DFT results

ZnO [F-43m]; r²SCAN; net moment 0.00 μB per atom [experiment: ZnO (P63mc): saturation moment per atom = 0.0045 μB (298 K, defect-induced magnetism, 480 nm thick film, maximum versus thickness; bulk is diamagnetic, SQUID magnetometry)]